Calculated properties

wurtzite GaP, -0.8% [11-20] uniaxial strain by PET-MAD-S 1.6 (machine-learned potential) => energy relative to the unstrained cell 0.513 meV/atom, uniaxial stress, positive in tension -1.051 GPa